- gas-phase reaction Sn(iPr)(NMe2)3 + H2O → Sn(iPr)(NMe2)2(OH) + HNMe2: ωB97M(2)//PBE0-D3(BJ) (remark: not checked against measurements; the reactants first form a complex; the barrier from the reactants' complex may be much higher) activation enthalpy at 298 K (one step, from separated reactants) 1.0 kJ/mol